Simulation summary

A Sc substitutional on Zr paired with a Nb substitutional on Zr in monoclinic ZrO₂ (charge -1, spin 1/2, about C1 symmetry, nucleus: O with 3 Zr at 2.16 to 2.27 Å and 1 Nb at 2.17 Å, 2.17 Å from the atom with the most spin) was studied in r²SCAN on HSE06 geometries (remark: in a test radical the isotropic part was over 25% off the all-electron value), where its ¹⁷O A_iso equals -1.75 MHz and its uniaxial hyperfine constant b of the oxygen-17 nucleus (A∥ = a + 2b) equals -3.78 MHz.
H at an interstitial site paired with a Ta substitutional on Hf in baddeleyite-type HfO₂ (charge -1, spin 1/2, about C1 symmetry, nucleus: O with 2 Hf at 2.01 to 2.09 Å, 1 Ta at 2.09 Å and 1 H at 2.14 Å, 2.09 Å from the atom with the most spin) was studied in DD-PBE0 on HSE06 geometries, where its ¹⁷O A_iso equals 2.56 MHz, its uniaxial hyperfine constant b of the oxygen-17 nucleus (A∥ = a + 2b) equals -4.11 MHz, its CQ(¹⁷O) equals -2.00 MHz and its atomic spin population (Voronoi partitioning) equals 0.040 electrons.
Within PBEsol on HSE06 geometries, a Mg substitutional on Al paired with a Ge substitutional on Al in sapphire (Al₂O₃) (charge +1, spin 1/2, about C1 symmetry, nucleus: O with 3 Al at 1.85 to 2.22 Å and 1 Mg at 2.01 Å, with the most spin) (remark: HSE06, which gave the structure, may spread the hole too far) is found to have a ¹⁷O A_iso of -17.7 MHz, a uniaxial hyperfine constant b of the oxygen-17 nucleus (A∥ = a + 2b) of -66.0 MHz, a CQ(¹⁷O) of -7.19 MHz and an atomic spin population (Voronoi partitioning) of 0.427 electrons.